First-principles data

N-decorated O vacancy near the interface of amorphous Al2O3 on amorphous In3GaZn2O8, 2.6 Å into the amorphous In3GaZn2O8 from interface 1 by hybrid DFT (HSE06) (remark: one site in one model; shallow levels aren't counted; includes a wider rearrangement of the stack) -> stable charge state at the a-In3GaZn2O8 VBM 3 e, q at EF = E_CBM of amorphous In3GaZn2O8 -1 e
Al replacing In, plus added H, near the interface of an amorphous HfO2 layer on amorphous In3GaZn2O8, 1.5 Å into the amorphous In3GaZn2O8 from interface 1 by hybrid DFT (HSE06) (remark: one site in one model; shallow levels aren't counted; the passivant doesn't stay bonded at the defect; includes a wider rearrangement of the stack; its depth differs with its charge) -> stable charge state at the a-In3GaZn2O8 VBM 3 e, q at EF = E_CBM of amorphous In3GaZn2O8 1 e